Calculations on phosphorus incorporated on the tellurium sublattice in TaMo$_{3}$Se$_{7}$Te (space group #156) (1 in 4) with HSE06+D3(BJ) (remark: doubtful: the cells may differ in a second way, such as a distortion that only some of them made, so their differences needn't come from the stated change) yield a density of states N(E) averaged over approximately E$_{F}$ ± 0.4 eV of 0.233 states/eV per atom.
With optB88-vdW, we obtain for Mo substituting for Zr (8-fold site) in Zr5Ge4 (space group P63/mcm) (1 in 20) a density of states N(E) averaged over approximately E$_{F}$ ± 0.4 eV of 0.444 states/eV per atom.
With vdW-DF2, we obtain for Ni$_{2}$CuAl$_{3}$ (space group #11) a density of states N(E) averaged over approximately E$_{F}$ ± 0.4 eV of 0.288 states/eV per atom.
With HISS, we obtain for calcium incorporated on the lanthanum sublattice in LaYAuSi$_{3}$ (space group #69) (1 in 4) a density of states N(E) averaged over approximately E$_{F}$ ± 0.4 eV of 0.268 states/eV per atom.